DFT results

1. Au3 Sb1 Sn2(100) surface (C2/c), 10.2 Å film: HSE06 density of states within about 0.2 eV of the Fermi level 0.266 states/eV per atom